DFT results

Calculations on the point defect Al(N) in Ta2N (ditantalum nitride) [P-31m] (most favorable crystallographically distinct site, rich conditions limited only by the pure elements or spontaneous vacancies, no other intermetallics or compounds included) with PBEsol on r2SCAN geometries (remark: not checked against measurements) yield an Al impurity formation energy in the Ta-rich limit, referenced to bulk Al of 4.38 eV and an Al impurity formation energy in the N-rich limit, referenced to bulk Al of 7.55 eV.

Calculations on one Kr atom in glassy HfO2 (most stable site in a single supercell, center 1.68 Å from the nearest unperturbed host atom, shortest guest–host distance d(Kr–O) = 2.65 Å) with r2SCAN on r2SCAN+rVV10 geometries (remark: not checked against measurements; a learned potential made the glass; bonds of the glass change) yield a gas insertion energy E_ins (w.r.t. the free gas, negative for binding) of 2.71 eV.

With DFT (r2SCAN), we obtain for an interstitial La atom in amorphous SiOC with 9% C and no H (defect charge +3, EF at mid-gap, mean over cells (lowest-energy site in each)) (remark: not checked against measurements; the glass is a bond-switching model) a dissolution energy relative to bulk La of -0.33 eV and a solution energy referenced to the isolated La atom of -4.26 eV.

Calculations on interstitial Al in amorphous Al2O3 (defect charge +3, EF at mid-gap, mean over cells (lowest-energy site in each)) with PBEsol on r2SCAN geometries (remark: not checked against measurements; a learned potential made the glass; this method may prefer other sites) yield a dissolution energy relative to bulk Al of -2.07 eV and a solution energy referenced to the isolated Al atom of -5.88 eV.